First-principles data

According to PET-OMat-S (machine-learned potential), KSrRhH6 in F-43m has a bulk elastic modulus of 32 GPa.

At the PBEsol level, SrInGeH in P3m1 shows a bulk elastic modulus of 46 GPa.

At the r2SCAN level, Ti5Pd in P2/m shows a bulk elastic modulus of 130 GPa.

At the SevenNet-0 (machine-learned potential) level, Mg8SiGe3O16 in Pm shows a bulk elastic modulus of 112 GPa.

At the r2SCAN level, SnNi2SeS2 in C2/m shows a bulk elastic modulus of 54 GPa.

At the MACE-MPA-0 (machine-learned potential) level, InGa3Al2P6 in C2 shows a bulk elastic modulus of 83 GPa.

At the PET-OMat-S (machine-learned potential) level, ScHfNi in Pnma shows a bulk elastic modulus of 97 GPa.

At the GAM level, InAlGa2P3Sb in Pm shows a bulk elastic modulus of 61 GPa.